crystal  case  functional  remark  energy of the heaped or upright form less the flat-lying form [eV]
6-atom Cu cluster on clean Si(100), p(2×2) asymmetric-dimer reconstruction  without surface reaction  r²SCAN+rVV10  this method missed its lab check; an atom lies within the surface  0.36
supported Cu cluster of 2 atoms on α-SiO₂(101) (cristobalite) with 4.9 single SiOH/nm²  without surface reaction  rev-vdW-DF2  the same calculation in r2SCAN+rVV10 missed its lab check; may include a change of the surface itself  -0.07
a 3-atom Rh cluster on bare TiN(100)  unreacted with the surface  r²SCAN+rVV10  this method missed its lab check  0.75